First-principles data

According to CCSD(T)//PBE0-D3(BJ), the gas-phase reaction AlMe(NH2)2 → AlMe(NH2) + NH2 (remark: not checked against measurements) has an enthalpy of bond dissociation at 298 K of 449.8 kJ/mol.

According to r²SCAN+rVV10, an unsupported 5-cation-layer HfO₂ (-111) slab cleaved from the monoclinic P21/c phase (peroxo groups on both surfaces from 1 additional O per 44 Å² on each) (remark: not checked against measurements) has a mean bond length of peroxide O bound to 2 cations (at the surface) of 2.23 Å, a mean Bader charge of peroxide O bound to 2 cations (at the surface) of -0.62 e, a mean bond length of peroxide O bound to 3 cations (at the surface) of 2.23 Å and a mean Bader charge of peroxide O bound to 3 cations (at the surface) of -0.79 e.

At the r²SCAN + spin-orbit coupling + Boltzmann transport with a constant mean free path level, AgSb₃Zr₅ (space group P6₃/mcm, no. 193) (crystal structure from r2SCAN) (remark: the same calculation in r2SCAN missed its lab check; so anisotropic that a polycrystal's value can lie far from the mean) shows an apparent carrier concentration from the magnitude of the mean Hall coefficient at 295 K of 0.569 ×10²² cm⁻³ and a ratio of Hall mobility to mean free path (in nm) at 295 K of 4.16 cm²/(V s).

At the ωB97M-V//ωB97X-D3(BJ) level, gaseous ZrF3(OMe2) (name: (dimethyl ether)trifluorozirconium) (remark: not checked against measurements) shows an adiabatic electron affinity EA_ad of 0.46 eV.

At the PBEsol level, the band of the wag of SiH2 bonded to Si (mixed with the wag of H bonded to two Si; one mode per cell) at the reacting site after the step Si2H6(g) → Si2H5* + H* (at the two atoms of one dimer (bare Si and bare Si)) on clean Si0.75Ge0.25(001)-2×1 (2.4 nm² cell) (remark: not checked against measurements; the product may have lower forms) shows an IR intensity per cell from the dynamic dipole normal to the surface of 19 km/mol.

At the PBE0-D3(BJ)//ωB97X-D3(BJ) level, the gas-phase dissociative ionization e⁻ + BH2(vinyl) → BH2 + C2H3⁺ + 2 e⁻ (remark: not checked against measurements) shows a thermochemical threshold Eth(0 K) of 13.61 eV.

According to r²SCAN+rVV10//rev-vdW-DF2, the reaction Mo(Cp)* + H* → Mo* + CpH* on Si-terminated Mo3Si(110) (remark: this method puts whole depositions too far uphill) has a reaction energy E_rxn, non-interacting separate adsorbates of 1.87 eV.

According to HISS, a C-for-N substitution in β-N₄Si₃ (N sublattice position coordinated by 3 Si atoms, mean separation 1.73 Å, total spin magnetization 1 μB (charge state 0), 0 μB (charge state -1), metastable state of the -1 defect) (remark: such values missed their lab check) has an Eem for electron capture at q = 0 (vertical, if radiative) of 2.64 eV, a vertical electron photoionization energy of the defect in charge state -1 of 4.45 eV, a vertical transition energy for radiative hole capture, initial charge state -1 of 2.18 eV and a vertical photoionisation energy for hole release from charge state 0 of 3.99 eV.

According to harmonic transition-state theory on RPBE//rev-vdW-DF2, the dissociation of adsorbed CHNH into adsorbed CH and NH on the Al-terminated Al₃Ta(110) surface has a log10 of the forward rate constant in s⁻¹ at 200 °C of 2.1, a log10 of the forward rate constant in s⁻¹ at 300 °C of 3.9, a log10 of the forward rate constant in s⁻¹ at 400 °C of 5.3 and a log10 of the reverse reaction rate per site in s⁻¹ at unit coverages and 300 °C of -1.1.

At the HSE06 on r²SCAN geometries level, Ga_Si at a Lomer edge dislocation in Si (space group Fd-3m, no. 227) (Burgers vector 1/2⟨110⟩, line along ⟨110⟩, glide plane (001), core structure: 5/7 ring, one defect per 15.4 Å of line) (remark: the same calculation in r2SCAN missed its lab check; the crystal between the cell's cores is strongly sheared) shows a dislocation binding energy of the defect with charge -1, positive if attractive of 0.84 eV.

According to vdW-DF2, HfCp(NMe2)3 adsorbed on bare RuAl(110) (non-dissociative adsorption, θ = 1.00 nm⁻²) (remark: partly dissociated, with a bond stretched by over 18%; at best metastable, as a reacted form is lower in r2SCAN+rVV10) has a shortest bond from adsorbate C to surface Ru of 2.37 Å.

At the ωB97X-D3(BJ) level, the transition state of the gas-phase ligand exchange Rh(CH2CHCH2)3 + SiH3N(CH3)2 → Rh(CH2CHCH2)2(N(CH3)2) + SiH3CH2CHCH2 (singlet path, step 2 of 2) shows a magnitude of the imaginary wavenumber of 42 cm⁻¹ and a Hirshfeld charge of the first reactant fragment of 0.21 e.